Computed values

trigonal Sn2Ir2Mg (P-3m1, no. 164) / MACE-MPA-0 (machine-learned potential) (remark: without LO-TO splitting) / highest optical phonon frequency at Γ: 270 1/cm
LaAgIn2 (R3m), on the lattice of SrAgIn2 / r2SCAN / electronic density of states near the Fermi level (within about 0.2 eV): 0.680 states/eV per atom / Fermi velocity averaged over the Fermi surface: 3.672 10⁵ m/s / direction-averaged Drude plasma frequency: 3.398 eV / ω_p (basal plane): 3.707 eV / ħω_p,c: 2.677 eV / direction-averaged ρλ: 19.12 10⁻¹⁶ Ω m²
cubic RuMnNb2 (Fm-3m, no. 225) / r2SCAN / lowest zone-centre optic mode frequency (negative when imaginary): 183.4 1/cm
orthorhombic MoNb3 (Immm, no. 71) / revTPSS / electronic density of states near the Fermi level (within about 0.2 eV): 0.986 states/eV per atom / Fermi velocity averaged over the Fermi surface: 4.656 10⁵ m/s
monoclinic Bi2CuAgS2Te2 (C2, no. 5) / HISS / electron effective mass m*: 0.42 m₀
ZrTiGe2Sb2 (P4mm) / PBEsol / bulk modulus K: 110 GPa
tetragonal HgCaSrGe (I-4m2, no. 119) / SCAN / atomic volume: 27.2 Å3/atom
monoclinic ordered AgBiS1.5Se0.5 (C2, no. 5) / r2SCAN / avg. NN distance at the Bi site (4 neighbors): 2.785 Å
rhombohedral In6GaP2As5 (R3m, no. 160) / PET-OMat-S (machine-learned potential) / bulk modulus K: 52 GPa
NbTi (Cmmm), on the lattice of NbAl / HSE06 / electronic density of states near the Fermi level (within about 0.2 eV): 1.128 states/eV per atom / Fermi velocity averaged over the Fermi surface: 4.571 10⁵ m/s
tetragonal Al7AuLa2 (P4mm, no. 99) / HSE06 (remark: without LO-TO splitting) / highest optical phonon frequency at Γ: 398 1/cm
tetragonal AuMoZr2 (P4/mmm, no. 123), sheared by +0.75% between the [100] and [001] axes / r2SCAN / calculated band gap: 0.00 eV